Task: estimate the GGA-PBEsol result for MoFe7 (space group P-6m2).
Answer: heat of formation 0.01 eV atom⁻¹

Q: What does r²SCAN+rVV10 give for Y3Co2Sn4 (space group P-6)?
A: The heat of formation is -0.56 eV atom⁻¹.

Q: What does OFR2 give for Hf2TaSi2 (space group P4/mbm)?
A: The heat of formation is -0.80 eV atom⁻¹.

Task: estimate the MACE-MPA-0 (machine-learned potential) result for SrCu3Si4O12 (space group Im-3).
Answer: heat of formation -2.04 eV atom⁻¹

Q: What does GGA-PBEsol give for CrPt3 (space group Pmmn) (remark: not the ground state)?
A: The heat of formation is -0.15 eV atom⁻¹.

Q: What does GGA-PBEsol give for ScInGaCrO6 (space group R3)?
A: The heat of formation is -2.24 eV atom⁻¹.

Q: What does GGA-PBEsol give for BaPb2Te2Se (space group Immm)?
A: The heat of formation is -0.89 eV atom⁻¹.

Q: What does optPBE-vdW give for C10H4F2O2S (space group Pnma)?
A: The heat of formation is -0.33 eV atom⁻¹.

Q: What does PET-OMat-S (machine-learned potential) give for Ga2Al2Te5Se (space group P1)?
A: The heat of formation is -0.44 eV atom⁻¹.

Q: What does MACE-MPA-0 (machine-learned potential) give for Ca2RhPt3 (space group R-3m)?
A: The heat of formation is -0.84 eV atom⁻¹.

Q: What does rSCAN give for SrPd2O6 (space group P-31m) (remark: doubtful: it includes the strain energy of another functional's geometry)?
A: The heat of formation is -0.95 eV atom⁻¹.

Task: estimate the SevenNet-l3i5 (machine-learned potential) result for TaMo3S5Te3 (space group P3m1) (remark: doubtful: it includes the strain energy of another functional's geometry).
Answer: heat of formation -0.62 eV atom⁻¹

Task: estimate the r2SCAN meta-GGA result for Al6BP7 (space group R3m).
Answer: heat of formation -0.58 eV atom⁻¹

Task: estimate the HSE06 hybrid DFT result for ordered In0.5Ga0.5Al2NAs2 (space group C2/m) (remark: doubtful: it includes the strain energy of another functional's geometry).
Answer: heat of formation -0.17 eV atom⁻¹

Task: estimate the AM05 result for Mo3InC2 (space group P63/mmc) (remark: doubtful: it includes the strain energy of another functional's geometry).
Answer: heat of formation -0.02 eV atom⁻¹

Q: What does HSE06 hybrid DFT give for Li2CrF4 (space group C2/m)?
A: The heat of formation is -2.85 eV atom⁻¹.

Q: What does GGA-PBEsol give for Zr2Nb3CrN6 (space group P3m1)?
A: The heat of formation is -1.30 eV atom⁻¹.

Q: What does optB88-vdW give for Ag3PS4 (space group I-42m) (remark: doubtful: it includes the strain energy of another functional's geometry)?
A: The heat of formation is -0.26 eV atom⁻¹.

Q: What does r²SCAN+SOC give for BaZn2Si (space group Pmmn)?
A: The heat of formation is -0.22 eV atom⁻¹.

Task: estimate the MACE-MPA-0+D3(BJ) (machine-learned potential) result for CClP (space group I4mm).
Answer: heat of formation 0.79 eV atom⁻¹

Q: What does GGA-PBEsol give for Hf3Rh (space group Cmcm)?
A: The heat of formation is -0.35 eV atom⁻¹.

Task: estimate the r2SCAN meta-GGA result for MoPd (space group R-3m).
Answer: heat of formation 0.14 eV atom⁻¹

Task: estimate the OFR2 result for BaAu2 (space group P6/mmm).
Answer: heat of formation -0.76 eV atom⁻¹

Q: What does MACE-MPA-0 (machine-learned potential) give for ordered Zr0.5Ti2.5GaO (space group Amm2)?
A: The heat of formation is -1.37 eV atom⁻¹.

Task: estimate the GGA-PBEsol result for Sr2UPbO6 (space group Fm-3m).
Answer: heat of formation -2.50 eV atom⁻¹

Q: What does MACE-MPA-0 (machine-learned potential) give for CdSe (space group P63/mmc) (started as C2/m) (remark: doubtful: it includes the strain energy of another functional's geometry)?
A: The heat of formation is -0.52 eV atom⁻¹.
As measured, CdSe (P63mc) has a formation enthalpy of -144.8 kJ/mol.

Task: estimate the MACE-MPA-0 (machine-learned potential) result for Ti2ZrSeTe5 (space group P3m1) (remark: doubtful: it includes the strain energy of another functional's geometry).
Answer: heat of formation -0.84 eV atom⁻¹

Task: estimate the DFT-LDA result for Hf4GaSe8 (space group F-43m) (remark: doubtful: it includes the strain energy of another functional's geometry).
Answer: heat of formation -1.19 eV atom⁻¹

Task: estimate the SevenNet-l3i5 (machine-learned potential) result for Ta5VPtSb (space group Pmm2).
Answer: heat of formation -0.23 eV atom⁻¹

Q: What does SOGGA11 give for Ag4CuIn3 (space group P3m1)?
A: The heat of formation is 0.03 eV atom⁻¹.

Task: estimate the r2SCAN meta-GGA result for TiZr5N5 (space group C2/m).
Answer: heat of formation -1.79 eV atom⁻¹

Q: What does RPA@r²SCAN give for InSbSe2 (space group R3m)?
A: The heat of formation is -0.28 eV atom⁻¹.